First-principles data

## Hg4SSe2Te (Cmmm), on the lattice of Eu4SSe2Te
LDA results
mean density of states in a window of roughly ±0.2 eV centred on EF: 0.663 states/eV per atom

## Ti2NbMoN2 (Imm2)
PBEsol results
mean density of states in a window of roughly ±0.2 eV centred on EF: 0.863 states/eV per atom
VRH shear modulus G: 72.80 GPa
Young's modulus E in the Hill approximation: 194.0 GPa
orientationally averaged unscreened plasma frequency: 2.967 eV
ρ × λ (directional average): 12.85 10⁻¹⁶ Ω m²
Poisson's ratio (Voigt–Reuss–Hill average): 0.333

## Ba2N2H (C2/c)
vdW-DF2 results
mean density of states in a window of roughly ±0.2 eV centred on EF: 0.445 states/eV per atom

## Cu3AsTe4 (I-42m), +2% uniaxial strain along [100], other dimensions held
r2SCAN results
mean density of states in a window of roughly ±0.2 eV centred on EF: 0.345 states/eV per atom
elastic strain energy: 2.587 meV per atom
σ (uniaxial, tension positive): 1.505 GPa

## PdNi2Sn4 (R-3m), at 16 GPa
TASK results
mean density of states in a window of roughly ±0.2 eV centred on EF: 0.270 states/eV per atom

## Ta7Mo (P4/mmm)
r2SCAN results
mean density of states in a window of roughly ±0.2 eV centred on EF: 1.174 states/eV per atom

## NiAs-type IrSn
optB88-vdW results
mean density of states in a window of roughly ±0.2 eV centred on EF: 0.423 states/eV per atom
average Fermi velocity: 7.188 10⁵ m/s

## Ag3CuAl6 (P-3m1)
PBEsol results
mean density of states in a window of roughly ±0.2 eV centred on EF: 0.252 states/eV per atom